Computed values

formula	system	functional	remark	common logarithm of the zero-point-corrected back-reaction rate in s⁻¹ at 125 °C	common logarithm of the zero-point-corrected back-reaction rate in s⁻¹ at 400 °C
near-interfacial oxygen vacancy in the GeO2/Ge(001) system	1.9 Å into the amorphous GeO2 from interface 1, total charge 0, reaction: Ge-Ge + H2O → Ge-OH + H-Ge	HSE06 + transition-state theory with a kT/h prefactor	one path at one site in one model; may include a change elsewhere in the stack; more than one step, with one saddle converged; the products have a lower arrangement; not checked against measurements	-0.7	5.1